Computed values

According to r2SCAN meta-GGA, 6H-SiC (000$\bar{1}$) covered by dinickel boride has an interfacial energy per unit area (γ$_{int}$) of 1.69 J/m².
According to r2SCAN+rVV10 with HSE06 band edges, the aluminum arsenide (110) (F$\bar{4}$3m)/zinc silicon arsenide (110) (I$\bar{4}$2d) heterojunction, fit 3 (remark: this method missed its lab check) has a valence band offset (film relative to the substrate) of -0.35 eV and a conduction band offset (film relative to the substrate) of -0.06 eV.
At the r2SCAN meta-GGA level, a crystalline CdTi electrode on alumina (remark: a learned potential made the glass) shows a vacuum work function of the separated metal slab of 3.909 eV and a work of separation W$_{sep}$ without relaxation of 2.405 J/m².
At the r2SCAN+rVV10 with HSE06 band edges level, copper (001)/sodium oxide (110) (antifluorite structure) shows an electron Schottky barrier of 0.84 eV.